First-principles data

With r2SCAN+rVV10//rev-vdW-DF2, we obtain for the reaction CH3N(CH)CHCHN(CH2)CH2(a) → CH3N(C)CHCHN(CH2)CH2(a) + H(a) on δ-Ni2Si(100), Ni termination, b < a < c axis convention (remark: not checked against measurements) a reaction energy for separately adsorbed reactants and products of 0.39 eV.